Simulation summary

interstitial O in amorphous InGaZnO4 of low density (5.24 g/cm³), at a site where it rests at charge 0 as a peroxide ion, with O bonded to Ga at 1.89 Å, Zn at 2.11 Å, and O bonded to Ga at 1.93 Å, Zn at 2.18 Å by HSE06 (relaxed in HSE06) (remark: a learned potential made the glass; not checked against measurements, and a related check on crystals missed; one site in one model; includes a lasting rearrangement of the glass; a lower form of another sort isn't counted) → transition level ε(-/2-) measured down from the CBM 2.01 eV, transition level ε(-/2-) measured from the VBM 0.53 eV
(O2)_i in a-GaZnO (Ga:Zn = 5:1), averaged over sites lining the voids by HISS (remark: a learned potential made the glass; not checked against measurements, and a related check on crystals missed) → transition level ε(0/2-) measured down from the CBM 1.42 eV, transition level ε(0/-) measured down from the CBM 1.57 eV, transition level ε(-/2-) measured down from the CBM 1.27 eV
an O vacancy holding one H in amorphous Ga-Sn-Zn oxide (Ga:Sn:Zn = 1:2:4), mean over sites by DD-PBE0 (remark: a learned potential made the glass; not checked against measurements; some of its traps are shallow in r2SCAN, and may ionise in a larger cell; at some sites another trap is over 1 eV lower) → transition level ε(+/-) measured down from the CBM 0.06 eV, depth of the ε(+1/-1) transition level below the CBM, after any downhill hop at each charge -0.09 eV
one N atom replacing one O atom in amorphous In-Ga oxide (In:Ga atomic ratio 1:5), at the oxygen site whose three bonds to gallium measured 1.84, 1.91 and 1.95 Å before defect formation by DD-PBE0 (remark: a learned potential made the glass; not checked against measurements, and a related check on crystals missed; a single hole may be bound too weakly; one site in one model) → transition level ε(+/0) measured down from the CBM 1.82 eV, transition level ε(0/-) measured down from the CBM 1.76 eV, transition level ε(+/0) measured from the VBM 2.45 eV, transition level ε(0/-) measured from the VBM 2.51 eV
F on O's site in amorphous In-Ga oxide (In:Ga = 1:2), at an O site originally bonded to Ga at 1.83 Å, In at 2.06 Å, In at 2.15 Å by DFT-HSE06 (remark: a learned potential made the glass; not checked against measurements; one site in one model; one of its charges may have a lower form; it settled at another place or with other bonds; includes a lasting rearrangement of the glass) → transition level ε(+/-) measured down from the CBM -0.20 eV
H_i defect in amorphous In-Hf-Zn oxide, cation ratio In:Hf:Zn = 3:1:2, 145-atom model no. 3 by HISS (remark: a learned potential made the glass; not checked against measurements) → (+1/-1) transition level below the conduction band minimum (most stable site for each charge state, hydride only for charge -1) -0.34 eV, depth of the thermodynamic transition level ε(+1/-1) below the CBM, using the most stable site for each charge 0.00 eV
an O vacancy in amorphous In-W oxide (In:W = 14:1), mean over 8 sites with 4 In around the O site by DFT-HSE06 (remark: a learned potential made the glass; not checked against measurements; the RPA puts such levels lower in energy; single trapped electrons weren't searched, and may be lower in hybrids; some of its traps are shallow in r2SCAN, and may ionise in a larger cell; leaves out sites that trap nothing; at some sites another trap is over 1 eV lower) → transition level ε(2+/0) measured down from the CBM -0.59 eV, depth of the ε(+2/0) transition level below the CBM, after any downhill hop at each charge -0.61 eV
H_i in a-InGaSnZnO (In:Ga:Sn:Zn = 2:1:1:2), 145-atom model no. 6 by HSE06 (relaxed in HSE06) (remark: a learned potential made the glass; not checked against measurements; the RPA puts such levels lower in energy) → (+1/-1) transition level below the conduction band minimum (most stable site for each charge state, hydride only for charge -1) -1.15 eV, depth of the thermodynamic transition level ε(+1/-1) below the CBM, using the most stable site for each charge -0.87 eV
O_i defect in amorphous In-Ga-Zn oxide, cation ratio In:Ga:Zn = 2:1:2, at a site where it rests at charge 0 as a peroxide ion, with O bonded to Zn at 2.10 Å, In at 2.20 Å, In at 2.23 Å, and O bonded to In at 2.30 Å, In at 2.41 Å, In at 2.44 Å by DFT-r2SCAN (remark: a learned potential made the glass; not checked against measurements, and a related check on crystals missed; the RPA puts such levels lower in energy; one site in one model) → transition level ε(0/2-) measured down from the CBM 0.73 eV
vacancy of B beside O on N's site in free-standing monolayer h-BN by dielectric-dependent range-separated hybrid r2SCAN (remark: the conduction band edge is a weakly bound state; an unsure charge correction; such values missed their lab check) → transition level ε(-/2-) measured down from the CBM 0.21 eV
2H-MoS2 (space group P63/mmc), interstitial C by DFT-HSE06 (remark: a lower state may be missing; a charge may not be stable; this method missed its lab check) → transition level ε(-/2-) measured down from the CBM 0.20 eV
oxygen interstitial defect in a-In-Zn-O, In/Zn = 1/3, at a site where it rests at charge 0 as a peroxide ion, with O bonded to Zn at 2.01 Å, Zn at 2.09 Å, In at 2.21 Å, and O bonded to Zn at 1.97 Å, In at 2.15 Å by HISS (remark: a learned potential made the glass; not checked against measurements, and a related check on crystals missed; a single hole may be bound too weakly; one site in one model) → transition level ε(0/-) measured down from the CBM 0.11 eV, transition level ε(-/2-) measured down from the CBM 1.47 eV, transition level ε(0/-) measured from the VBM 2.92 eV, transition level ε(-/2-) measured from the VBM 1.57 eV